Calculated properties

r2SCAN-L gives the point defect Pt_Ir (6-fold site) in iridium nickel silicide Ir3Ni5Si8 [Cm] (1 in 6) a density of states within about 0.4 eV of the Fermi level of 0.249 states/eV per atom. r2SCAN+rVV10 gives a (0001) slab of intermetallic CoNi [R-3m] (8.0 Å film) a density of states within about 0.2 eV of the Fermi level of 1.051 states/eV per atom, a spin polarisation near the Fermi level of -74.02 % and a largest spin moment on one atom of 1.915 μB.